Computed values

According to r2SCAN molecular dynamics, the recoil ejection of AlF from the surface of (110) surface of aluminum, initially bare, with 6.7 fluorine atoms added per square nanometer (recoil of 4.446 eV along the outward normal given to the entire AlF group with the ligands it shares with neighbours, 7 Al–Al and 1 F–Al surface bonds, Al 3.85 Å beneath the top atom, cell area 0.90 nm², 0 K, one trajectory) has a sum of the sphere-projected local magnetic moments on the AlF at 13.79 fs of 0.00 μ_B, a sum of the sphere-projected local magnetic moments on the AlF at 26.03 fs of 0.00 μ_B, a sum of the sphere-projected local magnetic moments on the AlF at 47 fs of 0.00 μ_B, a sum of the sphere-projected local magnetic moments on the AlF at 79.69 fs of 0.00 μ_B, a sum of the sphere-projected local magnetic moments on the AlF at 128.72 fs of 0.00 μ_B and a sum of the sphere-projected local magnetic moments on the AlF at 171.22 fs of 0.00 μ_B.
At the r2SCAN+rVV10 level, the band of the skeletal bend at CH bonded to two C and N (mixed with the rock of CH3 bonded to C; Ru-N stretch of N bonded to two C and Ru; the highest in wavenumber of 3 such; one mode per cell) at the reacting site after the step SiH3(NiPr2) → SiH3* + NiPr2* on bare Ru(0001) surface (A_cell = 1.0 nm²) (remark: the product may have lower forms) shows a weight of the assigned motion in the band of 47 %.
At the PBEsol on HSE06 geometries level, an N vacancy (charge -1; 3.4 Å into the amorphous Si3N4 from the interface at the Ga face (0001) of GaN; nearest its centre are Si at 1.3 Å, Si at 1.7 Å and Si at 1.8 Å) in a stack of Si3N4 on polar GaN surfaces (remark: atoms' shifts narrowly missed their lab check; one small model of the interface) shows a defect-induced N 1s core-level binding energy shift (initial-state approximation, single atom at 2.8 Å from the defect centre, higher-valued of 2 groups there) of -0.25 eV, a N 1s ΔBE due to the defect (initial state, single atom, r = 2.9 Å from the defect centre) of -0.64 eV, a N 1s ΔBE due to the defect (initial state, single atom, r = 3.1 Å from the defect centre) of -0.34 eV, a Si 2p ΔBE due to the defect (initial state, single atom, r = 3.2 Å from the defect centre) of -0.33 eV, a N 1s ΔBE due to the defect (initial state, single atom, r = 3.3 Å from the defect centre) of -0.73 eV and an initial-state Si 2p BE shift due to the defect for the atom with the lower of 2 distinct values 3.5 Å from its center of -0.56 eV.
At the LC-ωPBE-D3(BJ)/SMD//B3LYP-D4 level, the rupture of the Si–N linkage of Si(NH2)(OH)2–N(SiH3)2 (a molecular model of silicon nitride) by H3PO4 and H3O⁺ acting together in water (3 extra explicit H2O, [preassociated etchant] = 1 M, associative mechanism) (remark: this method missed its lab check; probably overstates the barrier, as another protonated group would leave first; ωB97M-V's Si-N barriers are far below those from measured etch rates) shows an effective activation Gibbs energy at 25 °C (maximum rise above the lowest preceding minimum, reactants included) of 42.6 kJ mol⁻¹ and a log10 of the Eyring rate constant per bond (s⁻¹) at 25 °C and 1 M preassociated etchant of 5.3.
At the RPBE//rev-vdW-DF2 level, MoOCl4 adsorbed on Mo(321) precovered with 7.2 CH3 per nm² (1.11 nm² cell) (remark: the same calculation in rev-vdW-DF2 missed its lab check on clean surfaces; the layer rearranges into a higher form than its reference, and a lower one may exist; the search may have missed a lower arrangement of the layer) shows an adsorption energy (negative values indicate binding) of 0.18 eV.
At the optB88-vdW on rev-vdW-DF2 geometries level, an ordered monolayer of the thiol C6H5F9S (R-SH → RS* + H*, R = 1H,1H,2H,2H-perfluorohexyl, H* on a surface anion) on pristine (101) face of TiO2 in the anatase structure (Γ = 2.58 molecules nm⁻², 1/cell) (remark: this kind of calculation missed its lab check; such changes were mostly too negative; protons moved, so the layer isn't quite the equation's product) shows a coating-induced work function change Δφ from the vacuum level shift under flat-band conditions of -0.60 eV.
According to hybrid DFT (HSE06), a substitutional Se impurity at the O site in β-gallia (space group C2/m) (charge +1, spin 1/2, on the O site with 3 Ga at a mean 1.91 Å, about C1 symmetry, nucleus: Ga with 5 O at 1.91 to 2.07 Å and 1 Se at 2.51 Å, 2.51 Å from the atom with the most spin) (remark: this charge is never the stable one; the isotropic part lacks core polarization) has a principal value of A(⁶⁹Ga) closest to zero of 19.8 MHz, an intermediate-magnitude principal value of the ⁶⁹Ga hyperfine tensor of 20.8 MHz and a largest-magnitude principal value of the ⁶⁹Ga hyperfine tensor of 55.0 MHz.
According to PBEsol on r2SCAN geometries, a recoiling P atom in InP (space group F-43m) (bonded to 4 In, 144-atom cell at 0 K, kicked about 3° off [-1-1-1], 3° from pointing at a bonded neighbour, on a line that passes 0.1 Å from the In atom 2.5 Å ahead, one trajectory after a recoil of 17.2 eV) (remark: not checked against measurements; may be off, as a trajectory didn't conserve energy well) has a maximum potential energy along the trajectory relative to the perfect crystal of 13.02 eV.
At the LDA on PBEsol geometries level, chemical (antisite) disorder in titanium trialuminide (space group I4/mmm) (D0₂₂, order parameter η = 0.75, η = 1 for full order and 0 for a random solution, moments initially aligned) (remark: relaxed without spin) shows an average magnitude of the atomic magnetic moments of 0.00 μ_B and a largest local magnetic moment magnitude of 0.00 μ_B.
At the r2SCAN+rVV10 level, the reaction Al(CF3COO)3* → Al vacancy + Al(CF3COO)3(g) at a top Al atom (originally bonded to 6 F) on α-AlF3(01-12) at the hexacoordinated surface site (A = 1.92 nm² per surface cell) (remark: not checked against measurements; a state may be metastable) shows a desorption energy of the volatile etch product of 6.03 eV.
According to PBEsol on HSE06 geometries, a complex of a substitutional Al impurity at the Sn site and a substitutional Ta impurity at the Sn site in tetragonal rutile stannic oxide (charge +1, spin 1/2, about Cs symmetry, nucleus: Sn with 6 O at 2.03 to 2.25 Å, 2.25 Å from the atom with the most spin) (remark: the isotropic part lacks core polarization) has a ¹¹⁹Sn isotropic hyperfine parameter of 128 MHz and an anisotropic ¹¹⁹Sn hyperfine coupling constant b (A∥ = a + 2b) of 3.80 MHz.
According to r2SCAN on r2SCAN+rVV10 geometries, fluorine-doped 2H-MoTe2 (P63/mmc) at a doping level of 5.4×10²⁰ atoms/cm³ (2.08% Te-site substitution) (bulk vdW solid, neutral dopant array, undoped-host lattice parameters from r2SCAN+rVV10, site point group m, SOC off) (remark: not checked against measurements; another form is close in energy, and other methods may prefer it) has a VBM shift upon doping, with host-core alignment of 0.002 eV, an unfolded spectral weight of the valence band maximum of 97 %, an atom-projected weight of F at the valence band edge E_V of 0.2 %, a VBM exchange splitting ΔE_ex (minority − majority) of 0.016 eV, a CBM shift upon doping, with host-core alignment of 0.015 eV and a fraction of spectral weight preserved at the conduction band edge of 91 %.
At the DFT (r2SCAN) level, an O atom (bonded to 1 In and 2 Ga; 2.39 Å from the defect) at interstitial H (charge +1; as a hydroxyl; nearest metals In at 2.5 Å, Ga at 2.5 Å, Ga at 2.7 Å, Ga at 3.1 Å and Ga at 3.1 Å) in amorphous ternary oxide containing indium and gallium in a mole ratio of 1 to 1 (remark: not checked against measurements; a learned potential made the glass; includes a lasting rearrangement of the glass; without the cell's charged background, about 0.2 eV higher per unit of positive charge; with the core hole its sign may differ) shows an initial-state chemical shift of the O 1s binding energy from its mean in the defect-free film of -0.36 eV and an initial-state ΔBE(O 1s) vs. the same atom without the defect of -0.02 eV.
At the r2SCAN on r2SCAN+rVV10 geometries level, a C atom (in C9H24HfN3; bonded to 3 H and N; one of 3 alike) of the adsorbed product of the step O-H* + Hf(NEtMe)4 → O-Hf(NEtMe)3* + HNEtMe on hydroxylated α-Al2O3(0001), with 5.1 terminal OH and 5.1 bridging OH per nm² (coverage 0.73 per nm²) (remark: the product may have lower forms) shows a Bader atomic charge q(C) in the electronic ground state of 0.40 e, a QTAIM charge of C in the presence of the core hole, including the hole's charge of -0.73 e, a ΔN_Bader of the adsorbate (core-hole state minus ground state, overestimates charge transfer) of 0.08 and a spread of the C 1s initial-state shifts across like atoms (highest minus lowest) of 0.42 eV.
According to HSE06 ΔSCF, an O atom (bonded to 1 H at 0.96 Å, 1 Zn at 2.11 Å and 2 In at 2.16 to 2.25 Å; bonded to the added H; 2.1 Å into the amorphous InGaZnO4 from the interface) at a Ga vacancy with added 3 H (charge 0; 3.0 Å into the amorphous InGaZnO4 from the interface) in a stack of amorphous SiO2 on amorphous InGaZnO4 (remark: atoms' shifts narrowly missed their lab check; one small model of the interface; includes a wider rearrangement of the stack; an unsure alignment; atoms move off their sites) has an O 1s binding energy shift with respect to the same atom without the defect of 1.86 eV.
According to DFT (LDA), Li/Ta co-doped rocksalt AlN with 8.33% Li and 8.33% Ta on the cation sites (stress-free, Al40Li4Ta4N48 SQS supercell, one configuration) (remark: not checked against measurements) has an a-axis length of 4.063 Å.
According to optB88-vdW//rev-vdW-DF2, the reaction Ir(MeCp)(chd)(g) + 9/2 CH3OH(g) → Ir(s) + 6 C2H4(g) + 9/2 HCHO(g) (chd: 1,3-cyclohexadiene) (remark: this method missed its lab check, putting depositions too far uphill) has a reaction energy (electronic) of 5.32 eV, a reaction free energy at 200 °C with each gas at 1 bar of 0.61 eV, a reaction free energy at 300 °C with each gas at 1 bar of -0.22 eV and a reaction free energy at 400 °C with each gas at 1 bar of -1.04 eV.
At the harmonic transition-state theory on optB88-vdW//rev-vdW-DF2 level, the reaction Co(tmeda)Cl2* → Co(tmeda)Cl* + Cl* on Co/Si-terminated CoSi(100) precovered with 10.2 H per nm² (1.56 nm² cell, tmeda: tetramethylethylenediamine) (remark: the same calculation in rev-vdW-DF2 missed its lab check on clean surfaces' barriers; may be too fast, as any rise to the separated fragments isn't counted) shows a log10(k_1/s⁻¹), forward step, T = 200 °C of 13.0, a log10(k_1/s⁻¹), forward step, T = 300 °C of 13.1, a log10(k_1/s⁻¹), forward step, T = 400 °C of 13.1 and a log10 of the reactive sticking coefficient at 300 °C, neglecting site blocking by the layer of 0.0.
According to r2SCAN+rVV10 with HSE06 band edges, As on Te's site in BiSbTe3 (space group P2/m) (an ordered alloy, on the 2n site with 1 Sb + 2 Bi neighbours at a mean 3.04 Å, in the growth that favours it most, with chemical potentials relative to the elements of 0 eV for As and -0.2 eV for Te) (remark: an unsure finite-size correction; not checked against measurements) has an E_form at the VBM (q = +1) of 1.14 eV, an E_form at the VBM (q = -1) of 0.67 eV and a formation energy with the Fermi level at midgap of 0.36 eV.
According to PBEsol on HSE06 geometries, a complex of a substitutional Al impurity at the B site and a vacancy on the N sublattice in h-boron nitride (space group P6_3/mmc) (at the measured lattice, charge 0, spin 1/2, about C2 symmetry, nucleus: Al with 2 N at 1.79 Å, part of the defect, 2.19 Å from the atom with the most spin) (remark: the isotropic part lacks core polarization) has a ²⁷Al isotropic hyperfine coupling constant of -49.6 MHz and an axial part b of the aluminum-27 hyperfine interaction (A∥ = A_iso + 2b) of 18.0 MHz.
According to transition-state theory on RPBE with r2SCAN+rVV10's prefactor, a single Ga atom adsorbed on Cu(110) (remark: the same calculation in r2SCAN+rVV10 missed its lab check on barriers; the prefactor is assumed, and may be tenfold off) has an exchange rate per path with a surface atom at 25 °C of 1.3e+08 s⁻¹, an exchange rate per path with a surface atom at 100 °C of 9.5e+08 s⁻¹, an exchange rate per path with a surface atom at 250 °C of 8.8e+09 s⁻¹ and an exchange rate per path with a surface atom at 400 °C of 3e+10 s⁻¹.
According to transition-state theory with Eckart tunneling on PW6B95-D3(BJ)//ωB97X-D3(BJ), the gas-phase oxidative addition Co(CH2CHCH2)(CO)2 + CH3CH2I → Co(CH2CHCH2)(C2H5)I(CO)2 (remark: the same calculation in ωB97M-V missed its lab check on rates; may be far slower at low pressure; backside and radical paths weren't searched) has a log10 rate constant (cm3 molecule-1 s-1, 100 °C, high-P limit) of -31.7, a log10 rate constant (cm3 molecule-1 s-1, 200 °C, high-P limit) of -28.3, a log10 rate constant (cm3 molecule-1 s-1, 300 °C, high-P limit) of -26.0 and a log10 rate constant (cm3 molecule-1 s-1, 400 °C, high-P limit) of -24.4.
According to RPBE on rescaled r2SCAN geometries, a suspended (001)-oriented film, 1.09 nm in thickness, of hafnium disilicide (space group Cmcm) (number of atomic layers N = 6) (remark: this method missed its lab check on elements' work functions) has a work function of 4.14 eV.
At the transition-state theory on ωB97M-V//r2SCAN+rVV10 level, the reaction PH3(g) → PH2* + H* (dissociative adsorption) at two neighbouring top atoms (bare C and bare C) on otherwise hydrogen-terminated diamond(111) (lateral cell area of 0.88 nm²) (remark: r2SCAN+rVV10 missed its lab check on barriers; a spin crossing wasn't calculated; its electronic state is in doubt) shows a base-10 logarithm of the rate constant (s⁻¹) at 700 °C, with the adsorbed state as the initial state of 11.4.